First-principles data

At the r2SCAN level, the recoil ejection of AlF from the surface of fluorinated α-Al2O3(0001), with 15.3 bridging F per nm², then modified (O replaced by 2 F: 4.4 per nm²) (outward kick normal to the surface on all of AlF including shared ligands, 5 Al-F and 1 F-Al bonds to the surface, Al 1.17 Å below the highest atom, A = 1.37 nm², T = 0 K) shows a mean Al–F anchoring bond length, pre-kick of 1.81 Å, a r(F–Al) of the bond to the substrate prior to the kick of 1.85 Å, an initial Al-F bond length within the group of 1.79 Å, a net charge of the group from Bader analysis before the impulse of 1.70 e, a Bader partial charge on the recoil aluminum atom before it is kicked of 2.55 e and a mean Bader charge on the bonded Al neighbors before the kick of 2.54 e.